Simulation summary

crystal, space group, theory, result
mercury(I) fluoride, I4/mmm, HSE06, computed energy gap 1.98 eV
CrCuF₅, C2/c, HSE06, computed E_g (direct) 3.77 eV